Calculated properties

As incorporated on the In sublattice (AsIn) in GaInZnO$_4$ in R3m (ordered structure, neutral charge state, defect concentration 1×10²⁰ cm⁻³) was studied in HSE06 (partly with r²SCAN force constants) + T-matrix and Boltzmann transport (remark: the same calculation in r2SCAN missed its lab check; the real, disordered material conducts heat much less well), where its average defect scattering rate of 3 THz phonons from mass contrast alone equals 10 ns⁻¹.
Within rev-vdW-DF2, the band of the rock of CH3 bonded to C (mixed with the twist of CH2 bonded to C and two Rh; the 3rd highest in wavenumber of 3 such; one mode per cell) at the reacting site before the step Et* + H* → C2H6 (earlier: C2H6 dissociates at a bond to H) on bare Rh(111) (1.0 nm² cell) (remark: not checked against measurements) is found to have a per-cell infrared absorption intensity for light polarized normal to the surface of 0.0 km/mol.
gaseous CH2I2 (name: diiodomethane) was studied in G0W0@ωB97X-D3(BJ)//ωB97X-D3(BJ), where its electron binding energy of occupied level 1, numbered downward from the highest with degenerate levels taken together equals 9.5 eV, its electron binding energy of occupied level 2, numbered downward from the highest with degenerate levels taken together equals 9.9 eV, its electron binding energy of occupied level 3, numbered downward from the highest with degenerate levels taken together equals 10.0 eV, its electron binding energy of occupied level 4, numbered downward from the highest with degenerate levels taken together equals 10.2 eV, its electron binding energy of occupied level 5, numbered downward from the highest with degenerate levels taken together equals 12.9 eV and its electron binding energy of occupied level 6, numbered downward from the highest with degenerate levels taken together equals 13.8 eV.
Within r²SCAN-D4/SMD//B3LYP-D4 with 12 explicit outer waters, [VO(C$_2$H$_5$NO$_2$)(OH)$_2$(H$_2$O)$_2$]⁺(aq) + C$_2$H$_5$NO$_2$(aq) ⇌ [VO$_2$(C$_2$H$_5$NO$_2$)$_2$(H$_2$O)]⁺(aq) + 2 H$_2$O (ligand, in any protonation state: glycinate) (remark: not checked against measurements, and ωB97M-V/SMD's mean absolute error on binding constants is 2.5 log units) is found to have a log_10 K (25 °C) of 1.6.
Within G₀W₀@r²SCAN + r²SCAN relaxation energies, Sc incorporated on the Be sublattice (ScBe) in wurtzite BeO in P6$_3$mc (remark: less sure for a partly filled d or f shell; an unsure finite-size correction; a charge may not be stable; the host's gap may be too narrow; not converged with the cell's size; not checked against measurements) is found to have a charge-state transition level (2-/3-) referenced to the VBM of 9.96 eV.
a bilayer of SnSSe (Se-Sn-S from the bottom) on HfSe2 sliding from AbC AcB to AbC BaC stacking (sites lettered from the bottom, anions in capitals, strained to a common lattice) was studied in r²SCAN+rVV10 (remark: not checked against measurements), where its lattice constant equals 3.742 Å, its in-plane strain ε$_{xx}$ = ε$_{yy}$ of the HfSe$_2$ layer equals -0.16 %, its biaxial strain of the SnSSe (Se-Sn-S from the bottom) layer equals 0.16 %, its absolute vacuum-level offset across a lone SnSSe layer on this lattice equals 0.302 V, its change in the electrostatic potential rise from the vacuum below to the vacuum above equals -86.1 mV and its 2D ferroelectric polarization (half the magnitude of the out-of-plane dipole change per area on switching) equals 0.381 pC/m.
Within r²SCAN+rVV10//rev-vdW-DF2, N$_2$H$_4$* dissociation to 2 NH$_2$* on the Mo(110) surface covered with 2.9 (CH$_3$)$_3$CN per nm² (slab area 1.75 × 10⁻¹⁴ cm² per cell) (remark: the same calculation in rev-vdW-DF2 missed its lab check on clean surfaces' barriers) is found to have an energy barrier for the surface reaction from the adsorbed initial state of 0.37 eV and an activation energy of the reverse reaction from the separately adsorbed products of 3.33 eV.
Within LAK on r²SCAN geometries, an O atom (bonded to 1 In and 2 Ga; 3.01 Å from the defect) (the higher in coupling of 2 such) at interstitial H (charge -1; as H on metal; nearest metals Ga at 1.5 Å, In at 2.5 Å, Ga at 2.8 Å, Ga at 2.9 Å and Ga at 3.2 Å) in a-In-Ga-O (cation ratio In:Ga = 1:5) (remark: such values missed their lab check; a learned potential made the glass; usually not the lowest form at this charge) is found to have a C_Q(¹⁷O) of 5.33 MHz.